According to ωB97M-V//ωB97X-D3(BJ), the gas-phase dissociation Ru(allyl)Cl(CO)⁺ → RuCl(CO) + allyl⁺ (remark: not checked against measurements; a ground state's spin is unsure) has a dissociation energy at 0 K of 2.98 eV. At the RPBE on rescaled r²SCAN geometries level, a freestanding 1.65-nm-diameter nanowire oriented along the [110] direction of tungsten silicide WSi2 [No. 139] (72 atoms per repeat, as W24Si48, 300 K, current along the wire) (remark: not checked against measurements; functionals differ widely on its moments; its moments gain little, and may vanish with more k-points; the k-mesh may miscount a channel) shows a ballistic conductance (Fermi level shifted by -0.2 eV) of 7.05 G₀, a ballistic conductance (Fermi level shifted by -0.1 eV) of 5.02 G₀, a ballistic conductance (Fermi level shifted by +0.1 eV) of 5.73 G₀ and a ballistic conductance (Fermi level shifted by +0.2 eV) of 6.13 G₀. At the transition-state theory on r²SCAN+rVV10 level, the reaction O-H* + O-WCl4* → (O)2WCl3* + HCl (later ligand exchange; following O-H* + WCl5 → O-WCl4* + HCl; the grafted W is bonded to one O and one OH of the surface) on amorphous SiO2 with 4.1 OH per nm² (1.45 nm² cell) (remark: this method missed its lab check on barriers; a higher saddle may lie on the way; a lower path may exist; one patch of a glass that a learned potential made; the products lie above the transition state) shows a log10 of the rate constant of crossing the barrier in s⁻¹ (100 °C) of 5.0, a log10 of the rate constant of crossing the barrier in s⁻¹ (200 °C) of 6.6, a log10 of the rate constant of crossing the barrier in s⁻¹ (300 °C) of 7.7 and a log10 of the rate constant of crossing the barrier in s⁻¹ (400 °C) of 8.4. At the PBEsol level, layered hexagonal (held flat) ZnO with Be on 4.17% of the cation sites (stress-free, one quasi-random Zn46Be2O48 cell) (remark: not checked against measurements) shows a lattice constant a of 3.374 Å and a lattice constant c of 4.520 Å.